Computed values

Crystal	Space group	System	Functional	Result	observed
2H-carborundum	-	-	DFT (r2SCAN)	modulus of rigidity 201 GPa; Young's modulus (Y) 466 GPa	SiC (phase not stated): shear modulus = 192 GPa, Young's modulus = 420 GPa (297 K, CVD)
cubic LiCoH3	Pm-3m	without spin polarization	DFT (r2SCAN)	density 3.56 g/cc; E_coh per atom 2.87 eV/atom; DOS at EF 0.23 per eV per atom	-
orthorhombic CsPbBr3 (caesium lead bromide)	Cmcm	-	r2SCAN+rVV10	computed electronic band gap 3.04 eV	-
trigonal NaCaLuF6	P3	-	hybrid DFT (HSE06)	volume per atom 12.1 A^3/atom	-
monoclinic Fe2O(PO4)	C2/c	-	r2SCAN+U	largest altermagnetic band splitting 0.55 eV; average altermagnetic (AM) splitting of opposite-spin bands 0.192 eV; E(lowest non-altermagnetic order) − E(lowest altermagnetic order) 25.5 meV per magnetic atom	-
monoclinic RhVO4 (rhodium orthovanadate)	P21	gap: HSE06, wavelength: 589, thickness: 500	an independent-particle absorption spectrum (r2SCAN, shifted to HSE06's gap)	computed optical absorption edge minus bandgap 0.12 eV; spread in the absorption edge across light polarizations 0.19 eV; optical absorption coefficient α at 589 nm 28.74 per μm; maximum theoretical power conversion efficiency (PCE) of a solar absorber layer 500 nm thick 28.0 %; RI at 589 nm 4.18; birefringence at 589 nm 0.242	-
monoclinic MnNb2S4	Pc	-	r2SCAN+rVV10	largest local moment 4.14 μB; energy of the lowest non-ferromagnetic order relative to the ferromagnetic state -35 meV per magnetic atom	-
AgFe(CO3)2	R-3	-	DFT (r2SCAN)	largest local moment 3.93 μB; spontaneous magnetization 0.00 T; energy of the lowest non-ferromagnetic order relative to the ferromagnetic state -29 meV per magnetic atom	-
monoclinic RbMnFeS3	C2/c	-	r2SCAN+rVV10	heat of formation -1.04 eV/atom	-
K2IrF6	P-3m1	-	a test of r2SCAN's magnetic order (no splitting calculated)	mean AM spin splitting at the HSE06 level 0.000 eV	-
monoclinic K2WCl6 (dipotassium hexachlorotungstate)	C2/m	-	r2SCAN+U	magnetic moment per atom 0.00 μB per atom	-
tetragonal Lu2Y2AgAu3	I-4m2	-	DFT (r2SCAN)	magnetic moment per atom 0.00 μB per atom	-